Simulation summary

GGA-PBEsol gives In2CuSn [P21/m] a mean bond length between the In site and its 12 nearest neighbours of 3.266 Å.
GGA-PBEsol predicts that In [C2/m] has a mean bond length between the In site and its 12 nearest neighbours of 3.308 Å.